C10H10N2O4 (space group P2_1/c) / r2SCAN+rVV10 / E_hull 317 meV per atom / cohesive energy per atom 4.91 eV/atom / D_calc 1.45 g cm⁻³
MgPd2PtO6 (space group Cmmm) / r2SCAN meta-GGA / bulk modulus K 196 GPa
Tl4BiBr7 (space group C2/m) / r2SCAN+rVV10 / 4p orbital population per Br atom (occupied states) 5.4 / barycentre of the filled part of the Br 4p band referenced to the valence band edge Ev -1.71 eV
TlAgHfSe3 (space group P21/m) / r2SCAN+rVV10 / average atomic basin volume of thallium from Bader analysis 29.3 Å^3 / average atomic basin volume of silver from Bader analysis 18.6 Å^3 / average atomic basin volume of hafnium from Bader analysis 13.3 Å^3 / average atomic basin volume of selenium from Bader analysis 29.6 Å^3
EuSnI4 (space group C2/m) / r2SCAN+rVV10 shifted to the HSE06 gap / principal refractive index at 589 nm (axis close to the bc-plane normal) 2.17 / refractive index (589 nm, 3° from c) 2.24 / refractive index at 589 nm for light polarized along b 2.27
KAm2Cl8 (space group P-1) / r2SCAN+rVV10 / computed full band gap of the gapped spin channel 3.48 eV
SrLa3Pd8 (space group R3m) / r2SCAN meta-GGA / imaginary part of the interband dielectric function at 0.5 eV 31 / imaginary part of the interband dielectric function at 0.75 eV 38 / imaginary part of the interband dielectric function at 1 eV 50 / imaginary part of the interband dielectric function at 1.25 eV 34 / imaginary part of the interband dielectric function at 1.5 eV 22 / imaginary part of the interband dielectric function at 2 eV 20
LaMgSn6 (space group P4/mmm) / r2SCAN meta-GGA / imaginary part of the interband dielectric function at 3 eV 15 / imaginary part of the interband dielectric function at 5 eV 4.4
CaMgB14 (space group Imma) / r2SCAN meta-GGA / dNN(B–B) 1.75 Å / first-neighbor distance r(Mg–B) 2.17 Å / first-neighbor distance r(Ca–B) 2.48 Å
Zn3BeS4 (space group R3m) / r2SCAN meta-GGA / bulk modulus K 82 GPa
manganese orthostannate (space group Imma) / r2SCAN+U shifted to the HSE06 gap / n (E ∥ a, λ = 589 nm) 1.99 / refractive index at 589 nm for light polarized along b 2.03 / refractive index for 589 nm light polarised parallel to the c-axis 2.02
Hf2Ni3Al9 (space group C2/c) / r2SCAN meta-GGA / first-neighbor distance r(Ni–Al) 2.38 Å / first-neighbor distance r(Hf–Al) 2.85 Å
SrIr2O6 (space group P-31m) / r2SCAN meta-GGA / modulus of rigidity 41.0 GPa / Young's modulus (Y) 109 GPa / Poisson's ratio 0.33 / D_calc 7.46 g cm⁻³ / bulk modulus of elasticity 94.0 GPa / universal anisotropy factor AU 0.87
Cu2CdGeSe2S2 (space group Fmm2) / r2SCAN meta-GGA / band gap pressure coefficient 51.1 meV/GPa / computed change in band gap per unit volumetric strain -3.57 eV / computed direct-gap volume deformation potential aV -3.57 eV / bulk modulus of elasticity 70.0 GPa
AuP (space group Imma) / r2SCAN meta-GGA / E_hull 0.0 meV per atom / cohesive energy per atom 3.56 eV/atom / D_calc 8.30 g cm⁻³ / formation enthalpy with spin-orbit coupling -0.147 eV/atom
BaSr4Tl5 (space group P4/mmm) / r2SCAN meta-GGA / 5p orbital population per Ba atom (occupied states) 5.9 / barycentre of the filled part of the Ba 5p band referenced to the valence band edge Ev -14.18 eV / 6s orbital population per Tl atom (occupied states) 1.7 / barycentre of the filled part of the Tl 6s band referenced to the valence band edge Ev -6.30 eV / 6p orbital population per Tl atom (occupied states) 2.6 / barycentre of the filled part of the Tl 6p band referenced to the valence band edge Ev -1.08 eV
C8H5FeNO2S (space group P-1) / r2SCAN+rVV10 shifted to the HSE06 gap / n (λ = 589 nm, E at 41° to b) 1.74 / refractive index n at 31° from [100] (λ = 589 nm) 1.89 / refractive index (589 nm, 39° from c) 1.98
YCuO3 (space group Pbcm) / r2SCAN shifted to the HSE06 gap / computed onset–gap separation (E_onset − E_gap) 0.33 eV / E_onset (direct absorption, α = 10/μm) 3.01 eV / α_dir(589 nm) 0.00 per μm / maximum theoretical PV efficiency for a 0.5-micrometer-thick absorber (direct absorption only) 5.3 %
HfTa2Fe9 (space group R-3m) / r2SCAN meta-GGA / EFG tensor eigenvalue Vzz for Hf 17.0 ×10²¹ V/m² / asymmetry parameter η of the Hf EFG tensor 0.00 / size of the Hf NMR quadrupolar coupling CQ 1388 MHz / highest Hf NQR frequency 297 MHz / EFG tensor eigenvalue Vzz for Ta 6.05 ×10²¹ V/m² / asymmetry parameter η of the Ta EFG tensor 0.00
Zr2Rh3Si (space group R-3m) / r2SCAN meta-GGA / Drude plasma energy ħΩ_p 4.46 eV / r.m.s. Fermi speed 4.81 ×10⁵ m/s / ρ0λ product 12.7 ×10⁻¹⁶ Ω m² / lowest Drude plasma frequency 3.66 eV / maximum Drude plasma frequency 5.74 eV / best-axis ρλ 8.39 ×10⁻¹⁶ Ω m²
Pd3Bi2Se2 (space group I2_13) / r2SCAN meta-GGA / volume-normalized absorption cross section of a small nanosphere in water (400–700 nm) 15 μm²/μm³ / volume-normalized absorption cross section of a small nanosphere in water (700–1350 nm) 5.7 μm²/μm³
Y5Re2O12 (space group C2/m) / r2SCAN meta-GGA / enthalpy of formation -3.18 eV/atom
Ba2Zn4AlGe3 (space group P-4m2) / r2SCAN meta-GGA / volume-normalized absorption cross section of a small nanosphere in water (400–700 nm) 11 μm²/μm³ / volume-normalized absorption cross section of a small nanosphere in water (700–1350 nm) 7.0 μm²/μm³
CaMn2Al10 (space group Cmcm) / r2SCAN meta-GGA / first-neighbor distance r(Mn–Al) 2.57 Å / dNN(Al–Al) 2.60 Å / first-neighbor distance r(Ca–Al) 3.15 Å